Calculated properties

[PBEsol] Cd3ZnTe4 (R3m): direction-averaged hole mass m_h (harmonic mean) = 0.147 m_0